formula  space group  case  theory  result
tetragonal CdGa₂  I4/mmm  -  RPA@r2SCAN  energy of formation 0.09 eV per atom
hexagonal Hf₂N₂Se  P6₃/mmc  (0001) plane strained biaxially by -0.8%  MS0  volume 14.6 Å³ per atom
monoclinic PS₂  C2/m  -  B3PW91  theoretical band gap 1.78 eV
TiSi  P4/mmm  on the lattice of TiAl  GGA-PBEsol  mean Fermi velocity 4.448 10⁵ m/s; elastic constant C11 181.8 GPa; elastic constant C12 10.95 GPa; elastic constant C13 57.57 GPa; elastic constant C33 162.4 GPa; elastic constant C44 42.99 GPa